| Crystal | Space group | Theory | Remark | Alloy formation enthalpy from the R3 parent compounds Ti3S2SeTe3 and Sn3S2SeTe3 [meV/atom] |
|---|---|---|---|---|
| Ti2SnS2SeTe3 | P1 | DFT-LDA | doubtful: it includes the strain energy of another functional's geometry | 37.64 |
| TiSn2S2SeTe3 | P1 | PET-OMat-S (machine-learned potential) | doubtful: it includes the strain energy of another functional's geometry | 7.542 |